Simulation summary

Compound	Theory	Remark	Result
gas-phase reaction [Mg(NHMe)2]2 → 2 Mg(NHMe)2	r2SCAN-D4//PBE0-D3(BJ)	not checked against measurements	reaction enthalpy for dissociation at 298 K 258.6 kJ/mol
gas-phase reaction [VBr4]2 → 2 VBr4	PBE0-D3(BJ)	not checked against measurements; a ground state's spin is unsure; the dimer is a loose pair	reaction enthalpy for dissociation at 298 K 17.0 kJ/mol; ΔS(298 K, 1 bar) for the reaction 168 J/(mol K)
gas-phase reaction Cu2I2 → 2 CuI	rev-vdW-DF2//PBE0-D3(BJ)	not checked against measurements	reaction enthalpy for dissociation at 298 K 212.9 kJ/mol
gas-phase reaction Al2H2(CH3)4 → 2 AlH(CH3)2	PBE0-D3(BJ)	not checked against measurements	reaction enthalpy for dissociation at 298 K 153.4 kJ/mol; reaction entropy change, ΔS_r, at 298 K and 1 bar 192 J/(mol K)